a-Hf0.77Al0.12Ti0.11O1.94 | r2SCAN+rVV10 (remark: a learned potential made the glass) | mean Born effective charge of aluminum 3.04 e | mean Born effective charge of hafnium 5.01 e | mean Born effective charge of oxygen -2.44 e | mean Born effective charge of titanium 4.65 e
a-Al0.57Si0.23Mg0.2O1.515 | r2SCAN+rVV10 (remark: a learned potential made the glass) | mean Born effective charge of aluminum 2.72 e | mean Born effective charge of magnesium 2.05 e | mean Born effective charge of oxygen -1.76 e | mean Born effective charge of silicon 3.09 e
a-Hf0.57Zr0.23Ta0.15Si0.05O2.075 | r2SCAN+rVV10 (remark: a learned potential made the glass) | mean Born effective charge of hafnium 5.10 e | mean Born effective charge of oxygen -2.49 e | mean Born effective charge of silicon 3.59 e | mean Born effective charge of tantalum 5.99 e | mean Born effective charge of zirconium 5.17 e
a-Ga0.14As0.24Sb0.14Se0.48 | r2SCAN+rVV10 (remark: a learned potential made the glass) | mean Born effective charge of arsenic 0.54 e | mean Born effective charge of gallium 2.57 e | mean Born effective charge of antimony 2.65 e | mean Born effective charge of selenium -1.77 e
amorphous Hf90Al10 oxide | r2SCAN+rVV10 (remark: a learned potential made the glass) | mean Born effective charge of aluminum 2.98 e | mean Born effective charge of hafnium 4.97 e | mean Born effective charge of oxygen -2.46 e
a-Hf0.67Si0.27Al0.06O1.97 | r2SCAN+rVV10 (remark: a learned potential made the glass) | mean Born effective charge of aluminum 2.99 e | mean Born effective charge of hafnium 4.84 e | mean Born effective charge of oxygen -2.22 e | mean Born effective charge of silicon 3.49 e
amorphous Ti52Si30La18 oxide | r2SCAN+rVV10 (remark: a learned potential made the glass) | mean Born effective charge of lanthanum 4.33 e | mean Born effective charge of oxygen -2.26 e | mean Born effective charge of silicon 3.69 e | mean Born effective charge of titanium 4.67 e
amorphous Si61Ti18P14Zr7 oxide | r2SCAN+rVV10 (remark: a learned potential made the glass) | mean Born effective charge of oxygen -1.79 e | mean Born effective charge of phosphorus 3.64 e | mean Born effective charge of silicon 3.51 e | mean Born effective charge of titanium 4.12 e | mean Born effective charge of zirconium 4.37 e
amorphous Al32Hf31Si26Sc11 oxide | r2SCAN+rVV10 (remark: a learned potential made the glass) | mean Born effective charge of aluminum 2.85 e | mean Born effective charge of hafnium 4.61 e | mean Born effective charge of oxygen -2.02 e | mean Born effective charge of scandium 3.57 e | mean Born effective charge of silicon 3.39 e
a-Ge0.34Te0.4Se0.26 | r2SCAN+rVV10 (remark: a learned potential made the glass) | mean Born effective charge of germanium 2.22 e | mean Born effective charge of selenium -1.67 e | mean Born effective charge of tellurium -0.79 e
a-Sb0.4Te0.26Se0.34 | r2SCAN+rVV10 (remark: a learned potential made the glass) | mean Born effective charge of antimony 3.42 e | mean Born effective charge of selenium -2.56 e | mean Born effective charge of tellurium -2.08 e
an amorphous solid of 12.2% Y2O3, 22.0% Al2O3, 65.8% SiO2 by moles | r2SCAN+rVV10 (remark: a learned potential made the glass) | mean Born effective charge of aluminum 2.74 e | mean Born effective charge of oxygen -1.78 e | mean Born effective charge of silicon 3.20 e | mean Born effective charge of yttrium 3.59 e
a-Si0.63Ge0.27Na0.1O1.85 | r2SCAN+rVV10 (remark: a learned potential made the glass) | mean Born effective charge of germanium 3.23 e | mean Born effective charge of sodium 1.09 e | mean Born effective charge of oxygen -1.62 e | mean Born effective charge of silicon 3.21 e
a-Ge0.39P0.12Se0.27S0.22 | r2SCAN+rVV10 (remark: a learned potential made the glass) | mean Born effective charge of germanium 2.30 e | mean Born effective charge of phosphorus -0.46 e | mean Born effective charge of sulfur -1.91 e | mean Born effective charge of selenium -1.58 e
a-Ti0.62Nb0.23La0.1Zr0.05O2.065 | r2SCAN+rVV10 (remark: a learned potential made the glass) | mean Born effective charge of lanthanum 4.62 e | mean Born effective charge of niobium 6.19 e | mean Born effective charge of oxygen -2.61 e | mean Born effective charge of titanium 5.17 e | mean Born effective charge of zirconium 5.42 e
a-Ta0.51Hf0.49O2.255 | r2SCAN+rVV10 (remark: a learned potential made the glass) | mean Born effective charge of hafnium 5.20 e | mean Born effective charge of oxygen -2.49 e | mean Born effective charge of tantalum 6.02 e
amorphous Si76Na24 oxide | r2SCAN+rVV10 (remark: a learned potential made the glass; the cells have voids) | mean Born effective charge of sodium 1.08 e | mean Born effective charge of oxygen -1.61 e | mean Born effective charge of silicon 3.15 e
a-Al0.78Si0.17Sr0.05O1.56 | r2SCAN+rVV10 (remark: a learned potential made the glass) | mean Born effective charge of aluminum 2.73 e | mean Born effective charge of oxygen -1.79 e | mean Born effective charge of silicon 3.12 e | mean Born effective charge of strontium 2.49 e
amorphous B50Si50 oxynitride with 5% N | r2SCAN+rVV10 (remark: a learned potential made the glass) | mean Born effective charge of boron 2.19 e | mean Born effective charge of nitrogen -1.78 e | mean Born effective charge of oxygen -1.57 e | mean Born effective charge of silicon 3.23 e
a-Si0.49Al0.22B0.21Zn0.08O1.705 | r2SCAN+rVV10 (remark: a learned potential made the glass) | mean Born effective charge of aluminum 2.72 e | mean Born effective charge of boron 2.21 e | mean Born effective charge of oxygen -1.64 e | mean Born effective charge of silicon 3.21 e | mean Born effective charge of zinc 2.02 e
a-(In2O3)0.342(SnO2)0.389(ZnO)0.161(GeO2)0.107 | r2SCAN+rVV10 (remark: a learned potential made the glass) | mean Born effective charge of germanium 3.50 e | mean Born effective charge of indium 3.30 e | mean Born effective charge of oxygen -2.09 e | mean Born effective charge of tin 4.02 e | mean Born effective charge of zinc 2.20 e
amorphous Sb40S32Se28 | r2SCAN+rVV10 (remark: a learned potential made the glass) | mean Born effective charge of sulfur -2.21 e | mean Born effective charge of antimony 3.23 e | mean Born effective charge of selenium -2.09 e
a-Si0.38Ba0.35B0.27O1.515 | r2SCAN+rVV10 (remark: a learned potential made the glass) | mean Born effective charge of boron 2.12 e | mean Born effective charge of barium 2.64 e | mean Born effective charge of oxygen -1.76 e | mean Born effective charge of silicon 3.08 e
a-SiMgOxNy (Si:Mg = 70:30, O:N = 69:31) | r2SCAN+rVV10 (remark: a learned potential made the glass) | mean Born effective charge of magnesium 2.07 e | mean Born effective charge of nitrogen -2.13 e | mean Born effective charge of oxygen -1.82 e | mean Born effective charge of silicon 3.14 e
amorphous Al70Si30 oxynitride with 39% N | r2SCAN+rVV10 (remark: a learned potential made the glass) | mean Born effective charge of aluminum 2.77 e | mean Born effective charge of nitrogen -2.25 e | mean Born effective charge of oxygen -1.96 e | mean Born effective charge of silicon 3.09 e
amorphous Ge5Se85Te10 | r2SCAN+rVV10 (remark: a learned potential made the glass) | mean Born effective charge of germanium 2.42 e | mean Born effective charge of selenium -0.24 e | mean Born effective charge of tellurium 0.81 e
amorphous Al50Si50 oxynitride with 7% N | r2SCAN+rVV10 (remark: a learned potential made the glass) | mean Born effective charge of aluminum 2.75 e | mean Born effective charge of nitrogen -2.04 e | mean Born effective charge of oxygen -1.74 e | mean Born effective charge of silicon 3.19 e
a-Sn0.75Al0.17In0.08O1.875 | r2SCAN+rVV10 (remark: a learned potential made the glass) | mean Born effective charge of aluminum 2.97 e | mean Born effective charge of indium 3.42 e | mean Born effective charge of oxygen -2.04 e | mean Born effective charge of tin 4.06 e
a-Ta0.52Ga0.35Nb0.13O2.15 | r2SCAN+rVV10 (remark: a learned potential made the glass) | mean Born effective charge of gallium 3.32 e | mean Born effective charge of niobium 5.80 e | mean Born effective charge of oxygen -2.29 e | mean Born effective charge of tantalum 5.77 e
a-Ge0.21As0.46Se0.33 | r2SCAN+rVV10 (remark: a learned potential made the glass) | mean Born effective charge of arsenic 0.16 e | mean Born effective charge of germanium 2.06 e | mean Born effective charge of selenium -1.50 e
a-Hf0.67Lu0.18Ta0.09La0.06O1.925 | r2SCAN+rVV10 (remark: a learned potential made the glass) | mean Born effective charge of hafnium 4.99 e | mean Born effective charge of lanthanum 4.30 e | mean Born effective charge of lutetium 3.83 e | mean Born effective charge of oxygen -2.48 e | mean Born effective charge of tantalum 5.66 e
amorphous Si50La40B10 oxide | r2SCAN+rVV10 (remark: a learned potential made the glass) | mean Born effective charge of boron 2.17 e | mean Born effective charge of lanthanum 4.01 e | mean Born effective charge of oxygen -1.96 e | mean Born effective charge of silicon 3.23 e